Simulation summary

pristine (010) facet of Pnma NiSi (smallest lattice constant b), O atom (bonded to 2 Si of the surface) of reacted N2O (split into N2 (on Ni) and O (on Si)), coverage = 0.89/nm2 | PBEsol ΔSCF on r2SCAN+rVV10 geometries (remark: not checked against measurements; the thin slab distorts; the surface is metastable, as it has a lower form; other products may be lower) | O 1s CLS vs. N-bonded O in gas-phase N2O (WF of the adsorbate-free surface added) -6.50 eV
pair of neutral Zr and Bi atoms in vacuum, spin-polarized (unrestricted), lowest state found | scalar-relativistic r2SCAN | net number of unpaired electrons at 0.8 Å 1 | net number of unpaired electrons at 0.9 Å 1 | net number of unpaired electrons at 1 Å 1 | net number of unpaired electrons at 1.1 Å 1 | net number of unpaired electrons at 1.3 Å 3 | net number of unpaired electrons at 1.4 Å 3
reaction Rh(cod)(Cp)* → Rh(cyclo[CH2CH2CHCHCH2CHCHCH])(Cp)* + H* on Rh(111) precovered with 5.7 NH per nm², 1.57 nm² cell, cod: 1,5-cyclooctadiene | r2SCAN+rVV10//rev-vdW-DF2 (remark: the same calculation in rev-vdW-DF2 missed its lab check on clean surfaces' barriers; the slab's lower magnetic state isn't used; it binds differently on the clean surface) | E_TS(covered) − E_TS(clean), both relative to the gas phase 1.00 eV
atomic O adsorbed on TiN(111), with a full layer of O in the places of the next N, and H on one O in three, adsorbate loading of 1.08 per nm² | r2SCAN+rVV10 (remark: an idealized termination; a bond of the surface opens) | net atoms-in-molecules (Bader) charge on the adsorbate -1.24 e | adsorption-induced work function change 0.16 eV | absolute net spin population of the adsorbate from Hirshfeld analysis 0.00 Bohr magnetons
[Sn(C2H4O7P2)(H2O)2]²⁻ dissolved in water, seesaw, singlet, ligand bound by 2 phosphoryl O, protonated at alcohol O; ligand, in any protonation state: 1-hydroxyethane-1,1-diphosphonate | ωB97M-V/SMD//B3LYP-D4 with 12 explicit outer waters | total charge on the outer waters from IAO population analysis -0.52 e
wurtzite GaN [P6_3mc], (Cd(Ga)–Si(Ga)) defect complex, μ_tot(q = +1) = 1 μB, μ_tot(q = 0) = 0 μB | DFT-r2SCAN (remark: one charge would lose its carrier to a band; depends on the cell's size; such barriers missed their lab check, and real ones can be far lower) | E_b,p (classical, CC diagram, q = 0 before capture) 0.13 eV | non-radiative hole-capture barrier by Marcus theory, starting from charge state 0 0.13 eV
gas-phase reaction Hf(CH3O)(MeCp)2(CH3) + cyclo[NHSiH2NHSiH2] → Hf(cyclo[NSiH2NHSiH2])(CH3O)(MeCp)2 + CH4, second reactant: a molecular model of a silazane ring of two Si; surface modeled: silicon nitride | PW6B95-D3(BJ)//ωB97X-D3(BJ) (remark: not checked against measurements; a structure keeps a stray imaginary mode) | activation enthalpy at 298 K relative to the separated reactants on the singlet surface 51.9 kJ/mol
gaseous ZrBr3, p = 10 Pa, p(N2) = 100 Pa | unimolecular rate theory on r2SCAN-D4//PBE0-D3(BJ) (remark: the same calculation in ωB97M-V missed its lab check on main-group rates; a ground state's spin is unsure) | common logarithm of the upper bound to the total one-step unimolecular thermal decomposition rate in s⁻¹ at 100 °C -47.4 | common logarithm of the upper bound to the total one-step unimolecular thermal decomposition rate in s⁻¹ at 200 °C -34.6 | common logarithm of the upper bound to the total one-step unimolecular thermal decomposition rate in s⁻¹ at 300 °C -26.4 | common logarithm of the upper bound to the total one-step unimolecular thermal decomposition rate in s⁻¹ at 400 °C -20.7
SiH4* dissociation to SiH3* + H* over Br-precovered (8.8 nm⁻²), Si-terminated C54-TiSi2(111), surface cell area 1.36 nm² | optB88-vdW//rev-vdW-DF2 (remark: not checked against measurements; the surface itself rearranges; the layer rearranges into a lower form than its reference; an adsorbed state may be short-lived; the layer has a lower arrangement that the search missed; the search may have missed a lower arrangement of the layer; may include a further rebuilding of the surface; the layer is metastable) | reaction energy with each species adsorbed separately 0.37 eV
amorphous gallium-zinc oxide (1:5 Ga:Zn), Ga atom (with a share of the trapped electrons; neighbours O at 1.83, 1.89 and 1.90 Å; nearest metal Zn at 2.60 Å; 1.55 Å from the defect) at an O vacancy (charge 0; the missing O was bonded to 1 Ga and 2 Zn; nearest metals Ga at 1.6 Å, Zn at 1.6 Å, Zn at 1.7 Å, Zn at 3.2 Å and Ga at 3.3 Å) | LAK on r2SCAN geometries (remark: such values missed their lab check; a learned potential made the glass) | ⁷¹Ga C_Q -15.4 MHz | asymmetry parameter η of the electric field gradient tensor 0.04
TiSrO3 [Pm-3m], cubic perovskite structure, in tension along [111], other stresses relaxed | RPBE (remark: not checked against measurements; in r2SCAN the structure is unstable, or nearly so, even before it's strained; another distortion may set in much earlier; earlier instabilities weren't tested) | engineering tensile strain at peak stress 45 %
polar orthorhombic (Pca21) Hf0.5Zr0.5O2 with Lu on 12.5% of the cation sites and compensating vacancies on 3.12% of the O sites, stress-free, one quasi-random Hf14Zr14Lu4O62 cell | DFT-HSE06 (remark: not checked against measurements) | B_H 203 GPa | G_H 91 GPa